DFT results

initially bare ZrN(100), after replacing 4.8 N per nm² by 3 Cl each, 0.84 nm² cell
functional: r²SCAN+rVV10
remark: a rebuilt layer, which a real surface needn't reach; from a provisional projection
mean ICOHP of the intact back bonds to N before the modification (surface Zr bonded to 1 Cl of the added atoms): -3.19 eV
mean ICOHP of the intact back bonds to N after the modification (surface Zr bonded to 1 Cl of the added atoms): -3.47 eV

initially bare β-Si3N4(10-10), after replacing 2.3 N per nm² by 3 Br each, 1.32 nm² cell
functional: r²SCAN+rVV10
remark: a rebuilt layer, which a real surface needn't reach; from a provisional projection
mean ICOHP of the intact back bonds to N before the modification (surface Si bonded to 1 Br of the added atoms): -8.25 eV
mean ICOHP of the intact back bonds to N after the modification (surface Si bonded to 1 Br of the added atoms): -8.07 eV

GaN(10-10) with one NH2 on each top Ga and one H on each top N, after 1.0 NH2 per nm² are replaced by Cl, 0.99 nm² cell
functional: r²SCAN+rVV10
remark: from a provisional projection
mean ICOHP of the intact back bonds to N before the modification (surface Ga bonded to 1 Cl of the added atoms): -5.46 eV
mean ICOHP of the intact back bonds to N after the modification (surface Ga bonded to 1 Cl of the added atoms): -5.74 eV